r²SCAN run on ordered Hf0.5Ti0.5O2 [#109] finished: density = 7.000 g/cc, average nearest-neighbor distance ⟨d_NN⟩ = 1.970 Å, a-axis lattice constant = 6.678 Å, length of lattice vector c = 6.177 Å, mean distance between the hafnium site and the 6 closest atoms = 2.073 Å [lab value: Hf0.5Ti0.5O2 (Pbcn): density 7.21 g/cm³]
PBEsol+DMFT run on ordered Mo0.5W0.5Si2 [#65] finished: max. long-lived d moment (PM state) = 0.039 μ_B, highest instantaneous on-site magnetic moment of the d electrons = 1.661 μ_B, quasiparticle mass renormalization = 1.029
OFR2 run on ZrOSe [#129] finished: calculated energy gap = 0.74 eV
r2SCAN+SOC run on Ta2NbC2 [#166], at the lattice parameters of NbV2C2 finished: mean density of states in a window of roughly ±0.2 eV centred on E_F = 0.257 states/eV per atom
rev-vdW-DF2 run on yttrium hexaboride [#221] finished: volume per atom = 9.8 Å³/atom
GGA-PBEsol run on CdBa4Te5 [#139] finished: elastic stiffness constant C13 = 12.96 GPa, elastic stiffness constant C33 = 74.65 GPa, elastic stiffness constant C44 = 9.37 GPa, polycrystalline Poisson's ratio ν (Hill average) = 0.288, isotropic aggregate V_P = 3.144 km s⁻¹, transverse elastic wave velocity in the polycrystal = 1.716 km s⁻¹
GGA-PBEsol run on rhombohedral LaAlO3 [R-3c], +1.6% uniaxial strain along [0001] finished: wavenumber of the lowest-lying optical phonon at the Brillouin zone centre (negative if imaginary) = -49.19 cm⁻¹
GGA-PBEsol run on Ru2HfP2 [#139] finished: volume per atom = 14.3 Å³/atom
MACE-MPA-0 (machine-learned potential) run on B11 TiAg [P4/nmm], +3.6% shear strain between [100] and [001] (remark: without LO-TO splitting) finished: highest phonon wavenumber at q = 0 (without LO–TO splitting) = 283 cm⁻¹
MACE-MPA-0+D3(BJ) (machine-learned potential) run on CdCaOSe [#186] finished: volume per atom = 20.7 Å³/atom
r²SCAN run on Zn3Ir3Mg2 [#38] finished: volume per atom = 14.9 Å³/atom
GGA-PBEsol run on Mo4Rh3Pt [Cmm2] finished: mean density of states in a window of roughly ±0.2 eV centred on E_F = 0.617 states/eV per atom, G_VRH = 166.2 GPa, Hill Young's modulus E_H = 420.7 GPa, polycrystalline Poisson's ratio ν (Hill average) = 0.266, isotropic aggregate V_P = 6.380 km s⁻¹, transverse elastic wave velocity in the polycrystal = 3.603 km s⁻¹